According to r²SCAN+rVV10, C12H10CuIN4 (space group P-1) has a formation energy of 0.0 eV atom⁻¹.
At the r²SCAN+rVV10 level, KNa4I5 (space group Immm) shows a formation energy of -1.5 eV atom⁻¹.
According to DFT-r2SCAN, Ba3CaAu (space group Pm-3m) has a formation energy of -0.3 eV atom⁻¹.
At the r²SCAN+rVV10 level, NaTlMgCl6 (space group P-31c) shows a formation energy of -1.6 eV atom⁻¹.
At the DFT-r2SCAN level, NiRhCu4 (space group P4/mmm) shows a formation energy of 0.1 eV atom⁻¹.
According to r²SCAN+rVV10, Mn2GeSe4 (space group I-4) has a formation energy of -0.6 eV atom⁻¹.
At the DFT-r2SCAN level, Mg2Ni2In3 (space group C2/m) shows a formation energy of -0.2 eV atom⁻¹.
At the DFT-r2SCAN level, YCo2Al2B (space group P4/mmm) shows a formation energy of -0.5 eV atom⁻¹.